First-principles data

cubic perovskite BaNpO₃ by DFT (PBEsol) → formation energy -2.92 eV per atom